First-principles data

| Compound | System | Theory | Remark | Dipole moment change per cell upon adsorption (positive end outward = positive) [e Å] | Zero-point vibrational energy correction to E_ads [eV] | Entropy change on adsorption (harmonic approximation, 250 °C, 1 bar) [J/(mol K)] |
|---|---|---|---|---|---|---|
| methylated amorphous SiO2 (a model of SiOCH), with 2.8 Si-CH3 and 1.4 OH per nm² | trihydrido(trimethylamine)aluminium adsorbed, 1.45 nm² cell | r²SCAN+rVV10 | one patch of a glass that a learned potential made; the slab may have a lower form | -0.31 | 0.05 | -159 |